Formula, Symmetry, Method, Hole eff. mass (directional harmonic avg.) [m₀]
Nb4Ta2O15, "Cm, #8", rSCAN, 2.053